Computed values

r2SCAN on HSE06 geometries run on wurtzite GaN (space group P63mc), In on Ga's site next to Mg on Ga's site, charge 0, spin 1/2, about C1 symmetry, nucleus: Ga with 4 N at 1.91 to 1.96 Å, 1.91 Å from the atom with the most spin, the 2nd highest in isotropic coupling's size of 3 such (remark: may not be the lowest state of this charge; the cell is far too small for this state; sensitive to the k-mesh) finished: ⁶⁹Ga quadrupolar coupling constant CQ = -12.2 MHz, Voronoi spin population of the atom = -0.001 electrons